1. Hf₂CSn MAX phase, neutral antisite hafnium on the tin sublattice, 32-atom cell: DFT (PBEsol) density of states within about 0.4 eV of the Fermi energy 0.438 states/eV per atom
2. Mo2Si3C5 (R3m), Sb substituting for Si (site 3 of 3), 1 in 12: DFT (PBE) density of states within about 0.4 eV of the Fermi energy 0.344 states/eV per atom
3. NbSF2 (P4/mmm), Sc substituting for Nb, 1 in 8: DFT (PBEsol) (remark: doubtful) density of states within about 0.4 eV of the Fermi energy 0.392 states/eV per atom
4. Hf₂NbTi₃C₆ (C2/m), neutral carbon vacancy (next to 2 Hf, 1 Nb and 3 Ti), 24-atom cell: r2SCAN meta-GGA density of states within about 0.4 eV of the Fermi energy 0.242 states/eV per atom
5. BeGeCTe (I2₁2₁2₁), under +3% of biaxial strain in the (010) plane (on the ordered crystal's own axes): DFT (PBE) (remark: doubtful: the average over energy may be far from the value at the Fermi level itself, and can even change the other way) density of states within about 0.4 eV of the Fermi energy 0.181 states/eV per atom
6. WMoGeSi3 (P4mm), Re substituting for Mo, 1 in 4: DFT-LDA density of states within about 0.4 eV of the Fermi energy 0.167 states/eV per atom
7. In₅NAs₄ (Cm), neutral interstitial indium, 30-atom cell: r2SCAN meta-GGA density of states within about 0.4 eV of the Fermi energy 0.102 states/eV per atom
8. W₂MoGe₂Si₄ (Cm), substitutional gallium on the silicon site (next to 2 Ge, 3 Mo, 3 Si and 2 W), 1 in 12: DFT (PBEsol) density of states within about 0.4 eV of the Fermi energy 0.201 states/eV per atom
9. Ni₈GeSi₃ (Pm), neutral nickel vacancy (site 2 of 8), 24-atom cell: r2SCAN meta-GGA density of states within about 0.4 eV of the Fermi energy 0.406 states/eV per atom
10. GeSiCSn (P3m1): r2SCAN+rVV10 density of states within about 0.4 eV of the Fermi energy 0.065 states/eV per atom
11. WGeSi (Amm2), substitutional bismuth on the germanium site (next to 5 Ge and 5 W), 1 in 8: DFT (PBEsol) density of states within about 0.4 eV of the Fermi energy 0.241 states/eV per atom
12. Hf₃ZrN₄ (I4/mmm), substitutional carbon on the nitrogen site (next to 5 Hf and 1 Zr), 12.5% C: DFT (PBE) density of states within about 0.4 eV of the Fermi energy 0.282 states/eV per atom
13. orthorhombic PtSi (Pnma): vdW-DF-cx density of states within about 0.4 eV of the Fermi energy 0.255 states/eV per atom
14. YCI (C2/m), substitutional scandium on the yttrium site, 12.5% Sc: PBE+D3(BJ) density of states within about 0.4 eV of the Fermi energy 0.264 states/eV per atom
15. LaNi₂Ge₂ (I4/mmm), neutral lanthanum vacancy, 25-atom cell: r2SCAN meta-GGA (remark: doubtful: the average over energy may be far from the value at the Fermi level itself, and can even change the other way) density of states within about 0.4 eV of the Fermi energy 0.714 states/eV per atom
16. NbWMo2S8 (P1): GFN1-xTB (tight binding) density of states within about 0.4 eV of the Fermi energy 0.316 states/eV per atom
17. TiV₃Al₂C₂ (P3m1), neutral antisite aluminum on the titanium sublattice, 32-atom cell: optB88-vdW density of states within about 0.4 eV of the Fermi energy 0.510 states/eV per atom
18. HfScGaAl (Imma): DFT (PBE) density of states within about 0.4 eV of the Fermi energy 0.794 states/eV per atom
19. Hf₃InN₄ (Pm3̄m), neutral nitrogen vacancy (next to 6 Hf), 32-atom cell: DFT (PBE) density of states within about 0.4 eV of the Fermi energy 0.283 states/eV per atom
20. Si2GeC (Ama2): GFN1-xTB (tight binding) density of states within about 0.4 eV of the Fermi energy 0.093 states/eV per atom, E_mix (ref. SiGe and SiC, both Ama2) -155.3 meV/atom
21. HfTaSe₂Te₂ (Pm), substitutional bromine on the selenium site (next to 2 Hf and 1 Ta), 1 in 8: PBE+rVV10L density of states within about 0.4 eV of the Fermi energy 0.417 states/eV per atom
22. SrPtSb (P6̄m2), substitutional tin on the antimony site, under +0.75% of biaxial strain in the (0001) plane (on the ordered crystal's own axes), 12.5% Sn: r2SCAN meta-GGA density of states within about 0.4 eV of the Fermi energy 0.440 states/eV per atom
23. In2Ga2PSb3 (R3m), Pb substituting for Ga (next to 3 P and 1 Sb), 25% Pb: r2SCAN meta-GGA density of states within about 0.4 eV of the Fermi energy 0.160 states/eV per atom
24. HfTi₅N₆ (P2/m), substitutional tungsten on the titanium site (site 3 of 3), 20% W: revPBE density of states within about 0.4 eV of the Fermi energy 0.390 states/eV per atom
25. HfTiTe4 (P-3m1), Nb substituting for Hf, 1 in 4: optB86b-vdW density of states within about 0.4 eV of the Fermi energy 0.447 states/eV per atom
26. Ta₃NbS₈ (C2/m), neutral antisite niobium on the tantalum sublattice (site 1 of 2), 24-atom cell: optB88-vdW density of states within about 0.4 eV of the Fermi energy 0.466 states/eV per atom
27. α-Sn (Fd-3m), neutral Sn vacancy, 32-atom cell: DFT (PBE) density of states within about 0.4 eV of the Fermi energy 0.322 states/eV per atom
28. RbAu4In6 (P-6m2): r2SCAN+D3(BJ) density of states within about 0.4 eV of the Fermi energy 0.324 states/eV per atom
29. PtTe (R3̄m): vdW-DF-cx density of states within about 0.4 eV of the Fermi energy 0.459 states/eV per atom
30. PtSeTe (P3m1), substitutional phosphorus on the selenium site, 25% P: LDA+SOC density of states within about 0.4 eV of the Fermi energy 0.305 states/eV per atom
31. Zr₂CSn MAX phase (P6₃/mmc), substitutional boron on the carbon site, 1 in 8: r2SCAN meta-GGA density of states within about 0.4 eV of the Fermi energy 0.335 states/eV per atom
32. NbWSe₃Te (P3m1), substitutional tantalum on the niobium site, 1 in 4: r2SCAN meta-GGA density of states within about 0.4 eV of the Fermi energy 0.421 states/eV per atom